First-principles data

Q: What does phonons alone in r²SCAN, at 300 K give for NdMg (Pm-3m)?
A: The mean free path of electrons at 300 K in r2SCAN is 2.9 nm.

Q: What does r2SCAN meta-GGA give for C15 ScAl2 (Fd-3m)?
A: The plasma energy in r2SCAN is 4.17 eV, the resistivity at 300 K of a square wire 8 nm wide in r2SCAN is 32.1 μΩ cm, the phonon-limited resistivity at 77 K by Ziman's formula in r2SCAN is 1.46 μΩ cm, the Drude lifetime of the electrons at 300 K in r2SCAN is 17.3 fs, the rise of the phonon-limited resistivity with temperature at 300 K in r2SCAN is 0.397 % per K and the ratio of the highest to the lowest resistivity by direction in r2SCAN is 1.00.

Task: estimate the r2SCAN meta-GGA result for Hf3GeO8 (I-42m).
Answer: electronic permittivity 4.52, lowest optical vibration at Γ 89 cm⁻¹, highest vibration at Γ, with the longitudinal shift 795 cm⁻¹, mean frequency of the polar vibrations 168 cm⁻¹ and least principal static permittivity 15.0

Q: What does r2SCAN meta-GGA give for the (010) surface plane of AgCoF6 (P-1)?
A: The surface energy is 0.19 J/m2.

Q: What does r2SCAN meta-GGA give for SrZrGeO5 (C2/c)?
A: The bulk modulus is 107 GPa.

Task: estimate the r2SCAN meta-GGA result for the (11-2) surface plane of Lu2ZrO5 (C2/c).
Answer: surface energy 1.23 J/m2

Task: estimate the r²SCANh, of the electrons alone, at long wavelengths result for Ba2Cu2O3 (C2/m).
Answer: birefringence 0.023 and refractive index 1.980

Q: What does r2SCAN meta-GGA give for the (11-20) surface plane of Ta2Fe3Ge (P63/mmc)?
A: The work function is 4.27 eV.